DFT results

The point defect Cr_i in MoSi2 [I4/mmm, #139] was studied in DFT (r2SCAN) (remark: not checked against measurements; may not be converged with the cell's size), where its heat of solution of Cr from bulk chromium equals 6.08 eV.
P bound to the Al vacancy in AlRh [Pm-3m, #221] (P with 8 Rh and 6 Al neighbors, including Al vacancy formation, chemical potentials from gaseous P2 for P and the pure element for Al) was studied in RPBE on rescaled r²SCAN geometries (remark: not checked against measurements), where its heat of solution without zero-point correction equals 1.86 eV and its solution energy including r2SCAN zero-point energy equals 1.88 eV.
Within DFT (r2SCAN), the point defect Ca_Zr in ZrN [Fm-3m, #225] (remark: not checked against measurements) is found to have a dissolution energy of Ca with elemental bulk Ca and Zr as reference states of 0.71 eV.
Within DFT (r2SCAN), the point defect Be_i in AlTi2C [P63/mmc, #194] (remark: not checked against measurements) is found to have a heat of solution of Be from bulk beryllium of 0.32 eV.
an Mo atom dissolved interstitially in amorphous ZrO2 (charge state +4, EF at midgap, averaged over the lowest-energy site of each cell) was studied in DFT (r2SCAN) (remark: not checked against measurements; a learned potential made the glass), where its insertion energy relative to bulk Mo equals -0.66 eV and its dissolution energy with respect to a free Mo atom equals -6.27 eV.
Within PBEsol on r²SCAN geometries, the point defect Sc_Ta in TaN [P-6m2, #187] (remark: not checked against measurements) is found to have a dissolution energy of Sc with elemental bulk Sc and Ta as reference states of -0.09 eV.
one additional Rh atom in an amorphous SiOₓ network with x = 1.5 (q = 0, ensemble mean over amorphous models, lowest-energy site in each) was studied in PBEsol on r²SCAN geometries (remark: not checked against measurements; the glass is a bond-switching model; the glass settled further in some cells), where its insertion energy relative to bulk Rh equals 1.42 eV and its dissolution energy with respect to a free Rh atom equals -5.26 eV.
The point defect Os_Hf in HfN [Fm-3m, #225] was studied in PBEsol on r²SCAN geometries (remark: not checked against measurements), where its dissolution energy of Os with elemental bulk Os and Hf as reference states equals 6.07 eV.
The point defect F_i in Ta2C [P-3m1, #164] (most stable position, F coordination: 4 Ta, F source: F2(g)) was studied in PBEsol on rescaled r²SCAN geometries (remark: not checked against measurements), where its heat of solution without zero-point correction equals -0.85 eV and its solution energy including r2SCAN zero-point energy equals -0.78 eV.
The point defect Zn_Si in RuSi [Pm-3m, #221] was studied in DFT (r2SCAN) (remark: not checked against measurements; may not be converged with the cell's size), where its dissolution energy of Zn with elemental bulk Zn and Si as reference states equals 0.06 eV.
Within RPBE on r²SCAN geometries, an Sn atom dissolved interstitially in amorphous Ti38B25N37 (starting positions at the largest voids, after relaxation, mean over sites) (remark: not checked against measurements; a learned potential made the glass) is found to have an insertion energy relative to bulk Sn of 1.97 eV.
Within PBEsol on r²SCAN geometries, an extra Ag atom in fluorosilicate glass (SiOF) with 7% F (charge 0, mean over cells' lowest sites) (remark: not checked against measurements; the glass is a bond-switching model) is found to have an insertion energy relative to bulk Ag of 2.96 eV and a dissolution energy with respect to a free Ag atom of -0.13 eV.